Computed values

[r2SCAN] ZrTi2Co [Pnma]: energy of formation = -0.12 eV per atom